Computed values

- orthorhombic DyRuSi₂ (space group Cmcm): r2SCAN meta-GGA shear modulus μ 75 GPa, modulus of elasticity 189 GPa
- trigonal As₇Cl₃ (space group P3̄): r2SCAN+rVV10 theoretical band-gap energy 0.86 eV
- triclinic CuV₁₃Mo₁₄O₇₇ (space group P1): r2SCAN+rVV10 density ρ 3.90 g cm⁻³, ΔE vs. competing phases 112 meV/atom, cohesive energy per atom 5.65 eV/atom
- (310)-oriented monoclinic Nb₃₅WN₁₈ surface (space group Cm): r2SCAN meta-GGA surface energy σ 2.80 J m⁻²
- cubic NaLaRuH₆ (space group F4̄3m): HSE06 hybrid DFT theoretical direct band gap 3.85 eV, theoretical band-gap energy (incl. SOC) 3.60 eV
- orthorhombic RbKTa₂Te₂O₁₂ (space group Imm2): HSE06 hybrid DFT E_form -1.99 eV/atom
- orthorhombic LiZr₂N₃ (space group Immm): r2SCAN meta-GGA ε∞ (r2SCAN) 8.91
- orthorhombic ThSnSe₃ (space group Cmcm): r2SCAN+rVV10 volume per atom 27.6 Å3/atom
- (210)-oriented orthorhombic Ca₅Au₂Pb₄ surface (space group Pbam): r2SCAN meta-GGA surface energy σ 0.69 J m⁻²
- orthorhombic VMnP (space group Pnma): r2SCAN+rVV10 magnetic moment per atom 0.00 μB per atom
- (001)-oriented orthorhombic Y₃Pt₂Ge₃ surface (space group Cmcm): RPA, on RPBE's structures hydrogen adsorption energy in the random phase approximation -0.29 eV, ΔE_ads of CO at the RPA level -0.90 eV, E_ads(H) − E_ads(CO) (RPA) 0.62 eV
- Sr3SnO (space group P63/mmc): r2SCAN+rVV10 magnetic moment per atom 0.00 μB per atom
- Ti3W10C13 (space group P63/mmc): r2SCAN meta-GGA shear modulus μ 269 GPa, modulus of elasticity 650 GPa
- Cu17In9Ga9RhO36 (space group P3m1): r2SCANh E_form -1.37 eV/atom
- orthorhombic HfV₄O₆ (space group Pnma), neutral vanadium-site vacancy (v_V), μ_V at the V-rich limit: r2SCAN+U energy of formation 0.87 eV
- IrCu (space group P63/mmc): r2SCAN meta-GGA volume per atom 13.1 Å3/atom
- LiMg3IrPtGa2 (space group P-3m1), (0001) surface: r2SCAN+rVV10 electron work function 2.93 eV
- (0001)-oriented hexagonal Y₂Sc₂O₄(OH)₂Se surface (space group P6₃/mmc): HSE06, as a correction to r2SCAN+rVV10 HSE06 ionization potential of the most stable surface 1.64 eV, HSE06 electron affinity -0.98 eV
- orthorhombic PtSiS (space group Pca2₁): HSE06 hybrid DFT theoretical band-gap energy 1.84 eV
- Sb2Te (space group P-3m1): r2SCAN+D4 volume per atom 31.7 Å3/atom
- Sr2GaTaO6 (space group I4/m), Na on Sr's site: r2SCAN, against HSE06's band edges donor ionization energy 5.19 eV, dopant acceptor level above the VBM 0.66 eV, depth ΔE of the deepest defect level from the closer of Ec and Ev 0.66 eV
- monoclinic Cu₂Ti₆O₁₃ (space group C2/m): r2SCAN+U density ρ 3.85 g cm⁻³, ΔE vs. competing phases 43 meV/atom
- orthorhombic CaAs₂O₆ (space group Pbcn): HSE06 hybrid DFT volume per atom 15.3 Å3/atom
- orthorhombic TlPSeS₂ (space group Immm): r2SCAN+rVV10 density ρ 4.99 g cm⁻³, ΔE vs. competing phases 7 meV/atom, cohesive energy per atom 3.31 eV/atom